Simulation summary

| formula | space group | system | functional | remark | result |
|---|---|---|---|---|---|
| diamond-cubic Ge | Fd-3m | Au on Ge's site, charge -1, no free-carrier scattering | r²SCAN + T-matrix and Boltzmann transport | this method missed its lab check on dopants that give free carriers; rough, as its electronic state depends on the k-points; sensitive to a small gap between the defect's levels | critical defect concentration for a 10% drop in κL at 300 K 1.8e+18 per cm³; critical defect concentration for a 50% drop in κL at 300 K 4e+19 per cm³ |
| zinc blende BP | - | Hf_B, charge +1, Hf relaxed off the site, no free-carrier scattering | r²SCAN + T-matrix and Boltzmann transport | this method missed its lab check on dopants that give free carriers | critical defect concentration for a 10% drop in κL at 300 K 7.6e+17 per cm³; critical defect concentration for a 50% drop in κL at 300 K 1.6e+19 per cm³ |
| 4H-SiC | P63mc | Mn on Si's site, 4H polytype, quasi-cubic (k) Si site, charge -2, 5 unpaired electrons, no free-carrier scattering, averaged over directions | PBEsol (partly with r²SCAN force constants) + T-matrix and Boltzmann transport | the same calculation in r2SCAN missed its lab check on dopants that give free carriers; the defect's scattering is probably a little low; leaves out scattering by the defect's spin or reorientation | critical defect concentration for a 10% drop in κL at 300 K 3.4e+18 per cm³; critical defect concentration for a 50% drop in κL at 300 K 7.9e+19 per cm³ |
| Si | - | H_i, charge -1, no free-carrier scattering | HSE06 (partly with r²SCAN force constants) + T-matrix and Boltzmann transport | the same calculation in r2SCAN missed its lab check on dopants that give free carriers; from a small supercell, whose images affect the defect strongly | critical defect concentration for a 10% drop in κL at 300 K 2.3e+19 per cm³; critical defect concentration for a 50% drop in κL at 300 K 5.9e+20 per cm³ |
| rutile SnO2 | P42/mnm, #136 | W_Sn, charge +2, no free-carrier scattering, averaged over directions | PBEsol (partly with r²SCAN force constants) + T-matrix and Boltzmann transport | the same calculation in r2SCAN missed its lab check on dopants that give free carriers; the defect's scattering is probably a little low; the change in the bonds probably reaches beyond the atoms calculated | critical defect concentration for a 10% drop in κL at 300 K 2.1e+19 per cm³; critical defect concentration for a 50% drop in κL at 300 K 3.1e+20 per cm³ |
| GaAs | - | Cl_As, neutral, Cl relaxed off the site | r²SCAN + T-matrix and Boltzmann transport | this method missed its lab check; rough, as an atom is too loosely held to be harmonic | critical defect concentration for a 10% drop in κL at 300 K 2.2e+18 per cm³; critical defect concentration for a 50% drop in κL at 300 K 3.3e+19 per cm³ |
| rhombohedral ZnInGaO4 | R3m, #160 | As_Ga, ordered model, neutral, averaged over directions | PBEsol (partly with r²SCAN force constants) + T-matrix and Boltzmann transport | the same calculation in r2SCAN missed its lab check; the real, disordered material conducts heat much less well | critical defect concentration for a 10% drop in κL at 300 K 2.1e+19 per cm³; critical defect concentration for a 50% drop in κL at 300 K 5.4e+20 per cm³ |
| β-Ga2O3 | C2/m, #12 | oxygen vacancies, threefold (two octahedral Ga neighbors) O site, charge +2, no free-carrier scattering, averaged over directions | r²SCAN + T-matrix and Boltzmann transport | this method missed its lab check on dopants that give free carriers; the defect's scattering is probably a little low; a lower structure may have been missed; this charge state may not be the stable one | critical defect concentration for a 10% drop in κL at 300 K 1.8e+19 per cm³; critical defect concentration for a 50% drop in κL at 300 K 2.9e+20 per cm³ |
| GaN | - | B_Ga, neutral, averaged over directions | r²SCAN + T-matrix and Boltzmann transport | this method missed its lab check | critical defect concentration for a 10% drop in κL at 300 K 1.3e+19 per cm³; critical defect concentration for a 50% drop in κL at 300 K 2.3e+20 per cm³ |
| diamond (C) | - | Ga_C, charge -1, no free-carrier scattering | r²SCAN + T-matrix and Boltzmann transport | this method missed its lab check on dopants that give free carriers | critical defect concentration for a 10% drop in κL at 300 K 1.4e+18 per cm³; critical defect concentration for a 50% drop in κL at 300 K 2.2e+19 per cm³ |
| zinc-blende InP | F-43m | Sn on In's site, charge +1, no free-carrier scattering | HSE06 (partly with r²SCAN force constants) + T-matrix and Boltzmann transport | the same calculation in r2SCAN missed its lab check on dopants that give free carriers; the defect's scattering is probably a little low | critical defect concentration for a 10% drop in κL at 300 K 5.3e+19 per cm³; critical defect concentration for a 50% drop in κL at 300 K 8.3e+20 per cm³ |
| wurtzite AlN | P63mc | Pb on Al's site, charge -1, no free-carrier scattering, averaged over directions | PBEsol (partly with r²SCAN force constants) + T-matrix and Boltzmann transport | the same calculation in r2SCAN missed its lab check on dopants that give free carriers; the defect's scattering is probably a little low | critical defect concentration for a 10% drop in κL at 300 K 1.2e+18 per cm³; critical defect concentration for a 50% drop in κL at 300 K 2.7e+19 per cm³ |
| MgO | - | Mn_Mg, charge +2, 3 unpaired electrons, no free-carrier scattering | PBEsol (partly with r²SCAN force constants) + T-matrix and Boltzmann transport | the same calculation in r2SCAN missed its lab check on dopants that give free carriers; the defect's scattering is probably a little low; leaves out scattering by the defect's spin or reorientation | critical defect concentration for a 10% drop in κL at 300 K 4.4e+19 per cm³; critical defect concentration for a 50% drop in κL at 300 K 7.8e+20 per cm³ |
| corundum (Al2O3) | - | P_O, charge +5, P relaxed off the site, like an interstitial beside a vacancy, no free-carrier scattering, averaged over directions | HSE06 (partly with r²SCAN force constants) + T-matrix and Boltzmann transport | the same calculation in r2SCAN missed its lab check on dopants that give free carriers; the defect's scattering is probably a little low | critical defect concentration for a 10% drop in κL at 300 K 1.3e+19 per cm³; critical defect concentration for a 50% drop in κL at 300 K 1.8e+20 per cm³ |
| AlSb | - | antimony vacancies, charge +3, no free-carrier scattering | r²SCAN + T-matrix and Boltzmann transport | this method missed its lab check on dopants that give free carriers; the defect's scattering is probably a little low; a lower structure may have been missed; this charge state may not be the stable one | critical defect concentration for a 10% drop in κL at 300 K 1.4e+18 per cm³; critical defect concentration for a 50% drop in κL at 300 K 1.6e+19 per cm³ |
| wurtzite ZnO | P63mc | vacancy on O's site, charge +2, no free-carrier scattering, averaged over directions | HSE06 (partly with r²SCAN force constants) + T-matrix and Boltzmann transport | the same calculation in r2SCAN missed its lab check on dopants that give free carriers; the defect's scattering is probably a little low; a lower structure may have been missed; this charge state may not be the stable one | critical defect concentration for a 10% drop in κL at 300 K 9e+18 per cm³; critical defect concentration for a 50% drop in κL at 300 K 1.5e+20 per cm³ |
| cubic BN | - | Al_i, charge +3, no free-carrier scattering | PBEsol (partly with r²SCAN force constants) + T-matrix and Boltzmann transport | the same calculation in r2SCAN missed its lab check on dopants that give free carriers; the defect's scattering is probably a little low | critical defect concentration for a 10% drop in κL at 300 K 2.4e+18 per cm³; critical defect concentration for a 50% drop in κL at 300 K 3.6e+19 per cm³ |
| zinc blende AlP | - | Co_Al, charge -1, 3 unpaired electrons, no free-carrier scattering | HSE06 (partly with r²SCAN force constants) + T-matrix and Boltzmann transport | the same calculation in r2SCAN missed its lab check on dopants that give free carriers; the defect's scattering is probably a little low; leaves out scattering by the defect's spin or reorientation | critical defect concentration for a 10% drop in κL at 300 K 1.3e+19 per cm³; critical defect concentration for a 50% drop in κL at 300 K 1.8e+20 per cm³ |
| cubic BAs | - | Hf_B, charge +1, Hf relaxed off the site, no free-carrier scattering | r²SCAN + T-matrix and Boltzmann transport | this method missed its lab check on dopants that give free carriers | critical defect concentration for a 10% drop in κL at 300 K 2.7e+17 per cm³; critical defect concentration for a 50% drop in κL at 300 K 2.7e+18 per cm³ |
| InAs | - | F_i, charge -1, no free-carrier scattering | PBEsol (partly with r²SCAN force constants) + T-matrix and Boltzmann transport | the same calculation in r2SCAN missed its lab check on dopants that give free carriers; the defect's scattering is probably a little low; the host's gap nearly or wholly closes in this functional | critical defect concentration for a 10% drop in κL at 300 K 2e+19 per cm³; critical defect concentration for a 50% drop in κL at 300 K 4e+20 per cm³ |
| β-Si3N4 | - | H_i, charge +1, no free-carrier scattering, averaged over directions | HSE06 (partly with r²SCAN force constants) + T-matrix and Boltzmann transport | the same calculation in r2SCAN missed its lab check on dopants that give free carriers; the defect's scattering is probably a little low; this method makes the pure crystal's conductivity far too high; a defect's relative effect may be much too large | critical defect concentration for a 10% drop in κL at 300 K 6.6e+19 per cm³ |